DFT results

La2PtCu3Ge4 (P-4m2, no. 115) | DFT (r2SCAN) | unscreened plasma energy of free electrons 4.26 eV | least unscreened plasma energy over polarisations 3.51 eV | lowest plasmon 14.70 eV | sunlight absorbed by an opaque piece 41 % | daylight through a 10 nm film 26 % | width of hyperbolic range 0.00 eV
La2HfZrP4 (P2/m, no. 10) | DFT (r2SCAN) | unscreened plasma energy of free electrons 4.53 eV | least unscreened plasma energy over polarisations 4.35 eV | lowest plasmon 16.32 eV | sunlight absorbed by an opaque piece 57 % | daylight through a 10 nm film 40 % | width of hyperbolic range 0.00 eV
Fe2Al (I4/mmm, no. 139) | DFT (r2SCAN) | unscreened plasma energy of free electrons 6.33 eV | least unscreened plasma energy over polarisations 6.07 eV | lowest plasmon 18.32 eV | plasmonic quality −ε1/ε2 at 633 nm 0.21 | sunlight absorbed by an opaque piece 38 % | daylight through a 10 nm film 30 %
BaPt2Ge2 (I4/mmm, no. 139) | DFT (r2SCAN) | unscreened plasma energy of free electrons 5.31 eV | least unscreened plasma energy over polarisations 2.93 eV | lowest plasmon 12.20 eV | plasmonic quality −ε1/ε2 at 633 nm 0.62 | sunlight absorbed by an opaque piece 37 % | daylight through a 10 nm film 37 %
Fe3Al (Pm-3n) | DFT (r2SCAN) | unscreened plasma energy of free electrons 5.43 eV | lowest plasmon 19.14 eV | plasmonic quality −ε1/ε2 at 633 nm 0.32 | sunlight absorbed by an opaque piece 35 % | daylight through a 10 nm film 22 % | mean interband ε2 from 800 to 2500 nm 33
Ni3Bi2Se2 (C2/m, no. 12) | DFT (r2SCAN) | unscreened plasma energy of free electrons 3.61 eV | least unscreened plasma energy over polarisations 3.10 eV | lowest plasmon 18.57 eV | sunlight absorbed by an opaque piece 45 % | daylight through a 10 nm film 25 % | width of hyperbolic range 0.00 eV
Ba2Ni2Zn (Immm, no. 71) | DFT (r2SCAN) | unscreened plasma energy of free electrons 3.50 eV | least unscreened plasma energy over polarisations 2.22 eV | lowest plasmon 8.56 eV | plasmonic quality −ε1/ε2 at 633 nm 0.18 | sunlight absorbed by an opaque piece 46 % | daylight through a 10 nm film 33 %
CaMg2Au2Al2 (R-3m, no. 166) | DFT (r2SCAN) | unscreened plasma energy of free electrons 5.88 eV | least unscreened plasma energy over polarisations 5.17 eV | lowest plasmon 12.32 eV | plasmonic quality −ε1/ε2 at 633 nm 0.89 | sunlight absorbed by an opaque piece 34 % | daylight through a 10 nm film 49 %
La4Bi2N2Se (C2/m, no. 12) | r²SCAN+rVV10 | unscreened plasma energy of free electrons 2.02 eV | least unscreened plasma energy over polarisations 0.70 eV | lowest plasmon 11.94 eV | sunlight absorbed by an opaque piece 70 % | daylight through a 10 nm film 52 % | width of hyperbolic range 0.39 eV
Sc3Cu4Si4 (Immm, no. 71) | DFT (r2SCAN) | unscreened plasma energy of free electrons 3.61 eV | least unscreened plasma energy over polarisations 2.31 eV | lowest plasmon 15.92 eV | sunlight absorbed by an opaque piece 45 % | daylight through a 10 nm film 36 % | width of hyperbolic range 0.00 eV
Sr5Zn6 (Cmmm) | DFT (r2SCAN) | unscreened plasma energy of free electrons 3.82 eV | least unscreened plasma energy over polarisations 2.50 eV | lowest plasmon 9.95 eV | plasmonic quality −ε1/ε2 at 633 nm 1.1 | sunlight absorbed by an opaque piece 30 % | daylight through a 10 nm film 47 %
BaGaSn (P3m1, no. 156) | DFT (r2SCAN) | unscreened plasma energy of free electrons 3.27 eV | least unscreened plasma energy over polarisations 3.01 eV | lowest plasmon 10.69 eV | interband onset 0.38 eV | sunlight absorbed by an opaque piece 57 % | daylight through a 10 nm film 35 %
La3Au5Zn6 (Immm, no. 71) | DFT (r2SCAN) | unscreened plasma energy of free electrons 3.86 eV | least unscreened plasma energy over polarisations 3.22 eV | lowest plasmon 11.97 eV | plasmonic quality −ε1/ε2 at 633 nm 0.51 | sunlight absorbed by an opaque piece 34 % | daylight through a 10 nm film 28 %
TaGeSi (P4/nmm) | DFT (r2SCAN) | unscreened plasma energy of free electrons 4.21 eV | least unscreened plasma energy over polarisations 3.01 eV | lowest plasmon 19.56 eV | sunlight absorbed by an opaque piece 52 % | daylight through a 10 nm film 27 % | width of hyperbolic range 0.00 eV
Ag3Zn2In (Pmmn) | DFT (r2SCAN) | unscreened plasma energy of free electrons 7.63 eV | least unscreened plasma energy over polarisations 7.16 eV | lowest plasmon 9.07 eV | plasmonic quality −ε1/ε2 at 633 nm 0.78 | sunlight absorbed by an opaque piece 21 % | daylight through a 10 nm film 19 %
Hf3RuGa3 (Cmcm, no. 63) | DFT (r2SCAN) | unscreened plasma energy of free electrons 4.00 eV | least unscreened plasma energy over polarisations 3.06 eV | lowest plasmon 17.58 eV | plasmonic quality −ε1/ε2 at 633 nm 0.12 | sunlight absorbed by an opaque piece 43 % | daylight through a 10 nm film 29 %